## Ga_S in free-standing monolayer 2H-MoS2
dielectric-dependent range-separated hybrid r2SCAN results
most stable charge with Fermi level in mid gap: 0.00 e
highest stable charge: 1 e
lowest stable charge: -1 e

## Cr adatom on free-standing monolayer 2H-WS2
dielectric-dependent range-separated hybrid r2SCAN results
most stable charge with Fermi level in mid gap: 1 e
highest stable charge: 1 e
lowest stable charge: 0.00 e